K4HfTe4 (P42/nmc) by r2SCAN+rVV10 -> unsigned quadrupole coupling constant (QCC) of Hf 271 MHz, highest Hf NQR frequency 58.1 MHz, tellurium electric field gradient (Vzz) -3.38 ×10²¹ V/m², asymmetry parameter η of the Te EFG tensor 0.91
VCs2Se3 (Cmcm, #63) by r2SCAN+rVV10 -> unsigned quadrupole coupling constant (QCC) of V 10.3 MHz, highest V NQR frequency 2.20 MHz
BaPdCuAl (R3m) by DFT-r2SCAN -> unsigned quadrupole coupling constant (QCC) of Pd 157 MHz, highest Pd NQR frequency 47.2 MHz, copper electric field gradient (Vzz) 6.30 ×10²¹ V/m², asymmetry parameter η of the Cu EFG tensor 0.00, unsigned quadrupole coupling constant (QCC) of Cu 33.5 MHz, highest Cu NQR frequency 16.8 MHz
Ca2ZnGa (P4/mmm) by DFT-r2SCAN -> unsigned quadrupole coupling constant (QCC) of Zn 4.34 MHz, highest Zn NQR frequency 1.30 MHz, gallium electric field gradient (Vzz) 3.77 ×10²¹ V/m², asymmetry parameter η of the Ga EFG tensor 0.00, unsigned quadrupole coupling constant (QCC) of Ga 15.6 MHz, highest Ga NQR frequency 7.79 MHz
Au2CsAsSe4 (I222, #23) by r2SCAN+rVV10 -> unsigned quadrupole coupling constant (QCC) of As 6.95 MHz, highest As NQR frequency 3.56 MHz, selenium electric field gradient (Vzz) 45.8 ×10²¹ V/m², asymmetry parameter η of the Se EFG tensor 0.83
MoIn2Ra3O9 (P-3m1, #164) by DFT-r2SCAN -> unsigned quadrupole coupling constant (QCC) of Mo 1.08 MHz, highest Mo NQR frequency 0.324 MHz
BaZnSn2Se6 (C2/c) by r2SCAN+rVV10 -> unsigned quadrupole coupling constant (QCC) of Zn 18.5 MHz, highest Zn NQR frequency 5.47 MHz, tin electric field gradient (Vzz) 14.7 ×10²¹ V/m², asymmetry parameter η of the Sn EFG tensor 0.74
Cs2Bi2Ga2O7 (P-3m1) by DFT-r2SCAN -> unsigned quadrupole coupling constant (QCC) of Bi 516 MHz, highest Bi NQR frequency 85.9 MHz, gallium electric field gradient (Vzz) -0.053 ×10²¹ V/m², asymmetry parameter η of the Ga EFG tensor 0.00, unsigned quadrupole coupling constant (QCC) of Ga 0.221 MHz, highest Ga NQR frequency 0.110 MHz
Ag4PdSr (P-6m2, #187) by DFT-r2SCAN -> unsigned quadrupole coupling constant (QCC) of Pd 96.9 MHz, highest Pd NQR frequency 29.1 MHz
Zn2Ge2As3P (C2, #5) by DFT-r2SCAN -> unsigned quadrupole coupling constant (QCC) of Ge 1.97 MHz, highest Ge NQR frequency 0.314 MHz, phosphorus electric field gradient (Vzz) -7.12 ×10²¹ V/m², asymmetry parameter η of the P EFG tensor 0.81
NaLaMgWO6 (C2/m) by DFT-r2SCAN -> unsigned quadrupole coupling constant (QCC) of La 67.9 MHz, highest La NQR frequency 14.3 MHz, magnesium electric field gradient (Vzz) -0.05 ×10²¹ V/m², asymmetry parameter η of the Mg EFG tensor 0.79, unsigned quadrupole coupling constant (QCC) of Mg 0.238 MHz, highest Mg NQR frequency 0.065 MHz
Y6VBi2 (P-62m) by r2SCAN+rVV10 -> unsigned quadrupole coupling constant (QCC) of Bi 6.22 MHz, highest Bi NQR frequency 1.04 MHz